the La-In-Sn compound La₁₀In₃Sn₃ (P6̄2m) was studied in r2SCAN, where its electrons per atom (filled shells, La 5d) equals 2.0, its band centre from the Fermi level (filled shells, La 5d) equals -1.27 eV, its electrons per atom (filled shells, La 4f) equals 0.1, its band centre from the Fermi level (filled shells, La 4f) equals -0.83 eV, its electrons per atom (filled shells, In 5s) equals 1.2 and its band centre from the Fermi level (filled shells, In 5s) equals -5.06 eV.
Within r2SCAN+rVV10, rubidium rhodium neptunium sulfide (RbRhNpS₃) (P2₁/m) is found to have an electrons per atom (filled shells, Rb 4p) of 6.0, a band centre from the Fermi level (filled shells, Rb 4p) of -11.34 eV, an electrons per atom (filled shells, Rh 4d) of 8.1, a band centre from the Fermi level (filled shells, Rh 4d) of -2.74 eV, an electrons per atom (filled shells, Np 6d) of 2.3 and an electrons per atom (filled shells, Np 5f) of 4.0.
Within r2SCAN, the Sr-La compound SrLa₈ (I4/mmm) is found to have a mean Bader basin volume (Sr) of 26.2 Å³ and a mean Bader basin volume (La) of 40.2 Å³.
The Mössbauer signal from 237Np nuclei in rubidium actinium neptunium oxide (Rb₄AcNp₃O₁₂) (C2/m) was studied in r2SCAN, where its mean isomer shift against NpAl2 equals -50 mm/s.
yttrium cobalt iron oxide (YCoFeO₅) (P2₁/c) was studied in r2SCAN+U, where its magnetic moment equals 0.00 μB/atom.
C₉H₁₃NO₁₀ (P1̄) was studied in r2SCAN+rVV10, where its electron effective mass equals 19.00 m_e.
MgPtIrO6 (P-31c) was studied in r2SCAN shifted to the HSE06 gap, where its refractive index at long wavelengths equals 3.21, its electronic permittivity equals 10.3, its refractive index at 589 nm equals 2.24, its birefringence at long wavelengths equals 0.269, its birefringence at 589 nm equals 1.123 and its onset of direct absorption at 1 per μm equals 1.29 eV.
cesium rubidium potassium chloride (CsRb₂K₃Cl₆) (C2/m) was studied in r2SCAN+rVV10 shifted to the HSE06 gap, where its onset of direct absorption at 1 per μm equals 6.41 eV, its calculated onset above band gap equals 0.03 eV, its onset of direct absorption at 10 per μm equals 7.19 eV, its direct absorption at 589 nm equals 0.00 per μm and its efficiency of an ideal solar cell 0.5 μm thick by direct absorption equals 0.0 %.
the Ca-Au-Zn compound Ca₂Au₁₂Zn₅ (R3̄m) was studied in r2SCAN, where its mean Bader charge (Ca) equals 1.52 e, its mean Bader charge (Au) equals -0.46 e and its mean Bader charge (Zn) equals 0.49 e.
tantalum osmium antimonide (TaOsSb) (F4̄3m) was studied in r2SCAN + spin-orbit coupling, where its valence spin splitting equals 12 meV, its valence spin splitting coefficient α equals 0.24 eV Å, its conduction spin splitting equals 0.00 meV and its conduction spin splitting coefficient α equals 0.08 eV Å.
calcium lanthanum scandium selenide (Ca₂LaScSe₄) (P2/m) was studied in r2SCAN+rVV10, where its elastic constant (C46) equals 20.8 GPa.
MnV₂P₃O₁₂ (C2/c) was studied in r2SCAN+U, where its quadrupole coupling size (V) equals 9.85 MHz and its highest NQR line (V) equals 2.10 MHz.
Within r2SCAN+rVV10, La₄GeSbTe₂ (P2/m) is found to have a unscreened plasma energy of free electrons of 3.06 eV, a least unscreened plasma energy over polarisations of 3.00 eV, a lowest plasmon of 0.84 eV, a width of clear window above plasmon of 0.11 eV, a sunlight absorbed by an opaque piece of 65 % and a daylight through a 10 nm film of 46 %.
rubidium actinium titanium selenide (RbAcTiSe₄) (P2₁/m) was studied in r2SCAN+rVV10, where its calculated band gap equals 2.08 eV.
americium tantalum nitride (AmTaN₃) (Pnma) was studied in HSE06, where its calculated gap of one spin equals 1.85 eV.
Within r2SCAN, the Sc-Ru-Ga compound ScRu₂Ga₂ (P4/mbm) is found to have an interband ε2 (3 eV) of 9.7 and an interband ε2 (5 eV) of 12.
C₄H₈CuN₂O₆ (P2₁/c) was studied in HSE06, where its calculated least direct gap equals 4.32 eV.
Within r2SCAN+rVV10, lanthanum zirconium antimonide (LaZrSb₂) (R3̄m) is found to have a volume of 29.1 Å³/atom.
Within r2SCAN, the Sr-Pt-Sn compound SrPt₂Sn₂ (P4/nmm) is found to have a colour CIELAB (L*) of 84, a colour CIELAB (a*) of -3, a colour CIELAB (b*) of 12 and a colour CIELAB (C*) of 12.
the Ta-Ni-Zn compound Ta₂Ni₃Zn (P6₃/mmc) was studied in r2SCAN, where its electrons per atom (filled shells, Ta 5d) equals 4.2, its band centre from the Fermi level (filled shells, Ta 5d) equals -2.46 eV, its electrons per atom (filled shells, Ni 3d) equals 8.8, its band centre from the Fermi level (filled shells, Ni 3d) equals -2.39 eV, its electrons per atom (filled shells, Zn 3d) equals 9.9 and its band centre from the Fermi level (filled shells, Zn 3d) equals -7.49 eV.
rubidium platinum uranium selenide (Rb₂Pt₃USe₆) (Fmmm) was studied in r2SCAN+rVV10, where its elastic constant (C44) equals 14.1 GPa, its elastic constant (C55) equals 6.8 GPa and its elastic constant (C66) equals 9.1 GPa.
Within r2SCAN, the Sc-Ti-Ir compound ScTi₄Ir₅ (P4/mmm) is found to have a shear modulus of 90.1 GPa, a Young's modulus of 238 GPa, a Poisson ratio of 0.32, a density of 13 g/cm³, a hydrostatic bulk modulus of 222 GPa and a universal anisotropy index of 0.21.
Within r2SCAN, the Y-Pd-In compound Y₃Pd₂In (P4/mmm) is found to have a mean Bader basin volume (Y) of 16.4 Å³, a mean Bader basin volume (Pd) of 28.1 Å³ and a mean Bader basin volume (In) of 33.5 Å³.
Within r2SCAN, Y2ReB6 (Pbam) is found to have an interband ε2 (0.5 eV) of 20, an interband ε2 (0.75 eV) of 23, an interband ε2 (1 eV) of 19, an interband ε2 (1.25 eV) of 15, an interband ε2 (1.5 eV) of 12 and an interband ε2 (2 eV) of 12.
Within r2SCAN, Mn₂Sc₂Ge₂C (C2/m) is found to have an elastic constant (C46) of 3.6 GPa.
potassium titanium oxide (KTi₈O₁₆) (P1̄) was studied in r2SCAN+U, where its mean Bader charge (K) equals 0.91 e, its mean Bader charge (Ti) equals 2.35 e and its mean Bader charge (O) equals -1.23 e.
Within r2SCAN, Zn₂Ge₂As₃P (C2) is found to have a mean Bader charge (Zn) of 0.60 e, a mean Bader charge (Ge) of 0.58 e, a mean Bader charge (As) of -0.55 e and a mean Bader charge (P) of -0.71 e.
Within r2SCAN+rVV10 shifted to the HSE06 gap, sodium lithium neptunium bromide (NaLiNpBr₆) (P3̄1c) is found to have a refractive index at long wavelengths of 1.87, an electronic permittivity of 3.49, a refractive index at 589 nm of 1.92, a birefringence at long wavelengths of 0.017, a birefringence at 589 nm of 0.020 and a Abbe number of 20.
Sm3Bi7 (Immm) was studied in r2SCAN+rVV10, where its mean Bader charge (Sm) equals 1.46 e and its mean Bader charge (Bi) equals -0.63 e.
Within r2SCAN+rVV10, TiP₂S₆ (R3) is found to have an electron mass (in the ab plane) of 3.2 m_e and an electron mass (along c) of 2.9 m_e.
Within r2SCAN, Ru₂Ca₂Ge₂C (C2/m) is found to have a field gradient Vzz (Ca) of -0.50 ×10²¹ V/m², a field gradient's asymmetry (Ca) of 0.89, a quadrupole coupling size (Ca) of 0.493 MHz, a highest NQR line (Ca) of 0.097 MHz, a field gradient Vzz (Ru) of 2.14 ×10²¹ V/m² and a field gradient's asymmetry (Ru) of 0.55.
TiVCu4Al2 (P4/mmm) was studied in r2SCAN, where its magnetic moment equals 0.00 μB/atom.